Simulation summary

Calculations on a substitutional Ti impurity at the Al site complexed with a substitutional Li impurity at the Al site (TiAl–LiAl) in w-AlN (charge 0, spin 1/2, about Cs symmetry, nucleus: Al with 4 N at 1.87 to 1.91 Å, 1.89 Å from the atom with the most spin, mean of 2 alike) with DD-PBE0 on HSE06 geometries yield a quadrupole coupling eQVzz/h of ²⁷Al of 5.39 MHz and a net spin on the atom (in its Voronoi cell) of -0.003 electrons.